Calculated properties

Calculations on the reaction MoCl$_{5}$(g) + e⁻ → MoCl$_{4}$⁺(g) + Cl⁻(g) + e⁻ with ωB97M-V//ωB97X-D3(BJ) (remark: not checked against measurements) yield a thermochemical threshold at 0 K of 7.07 eV.
Calculations on H$_{2}$O$_{2}$ on unpassivated NiAl(110) (coverage 1.08 per nm², intact) with r²SCAN+rVV10 (remark: at best metastable, as a reacted form is lower in r2SCAN+rVV10) yield a total Bader charge summed over the adsorbate atoms, net of nuclear charge of -0.19 e and an adsorbate-induced work-function shift, Δφ of -0.07 eV.
With HSE06-D3(BJ)//r²SCAN+rVV10 with a CCSD(T) cluster correction, we obtain for the reaction NH2(g) + H* → NH3(g) (abstraction by a radical) at a surface Si atom on H-capped 4H-SiC(0001) (0.98 nm² cell) (remark: r2SCAN+rVV10 missed its lab check on barriers) an activation energy from the adsorbed state of 0.16 eV, an E$_{TS}$ relative to the separated reactants of 0.07 eV, a reverse energy barrier from the product state before desorption of 0.95 eV and an overall energy barrier including desorption (largest rise from any state to a subsequent one) of 0.16 eV.
With r²SCAN-D4//ωB97X-D3(BJ), we obtain for the gas-phase ligand exchange MoO2Br2 + Si2H6 → MoH(O)2Br + SiH3SiH2Br (remark: not checked against measurements) a heat of reaction ΔH at 298 K of 60.1 kJ/mol.